DFT results

formula  system  functional  remark  result
a free-standing (011) film of 12 cation layers cut from polar orthorhombic (Pca21) ZrO2  polar axis c, bare  one-shot HSE06 on r2SCAN+rVV10 orbitals and geometries  not checked against measurements; includes the effect of the field from its faces' net charge; it may have no barrier to the lower form; only metastable  slab energy in excess of the bulk crystal divided by the total area of both surfaces 1.777 J/m^2; energy difference E − E<sub>m</sub> (m: bulk monoclinic P21/c phase) 412.1 meV per cation
a free-standing (101) film of 8 cation layers cut from polar orthorhombic (Pca21) Hf0.5Zr0.5O2  polar axis c, Hf and Zr in alternate planes, with 1 × (O replaced by NH) on each face per 37 Å² cell  PBEsol on r2SCAN+rVV10 geometries  not checked against measurements; includes the effect of the field from its faces' net charge; it may have no barrier to the lower form; only metastable  area-normalized excess energy ΔE/2A (average of both faces, relative to the crystal and free NH<sub>3</sub> and H<sub>2</sub>O at 0 K) 2.206 J/m^2; relative energy (references: monoclinic P21/c bulk, free NH<sub>3</sub> and free H<sub>2</sub>O, 0 K) 688.5 meV per cation
freestanding polar orthorhombic (Pmn2_1) HfO<sub>2</sub> (101) slab with 6 cation layers  a × b × c = 3.4 × 5.1 × 3.8 Å for indexing, each face covered with 1 H<sub>2</sub>O per 26 Å² surface cell, faces identified by the polarization of the as-cut slab  PBEsol on r2SCAN+rVV10 geometries  not checked against measurements; the film left that phase as it relaxed, and what it became depends on the search  slab energy in excess of the bulk crystal and free H<sub>2</sub>O at 0 K, divided by the total area of both surfaces 0.291 J/m^2; E − E<sub>ref</sub> (ref.: bulk monoclinic P21/c with isolated H<sub>2</sub>O at 0 K) 194.1 meV per cation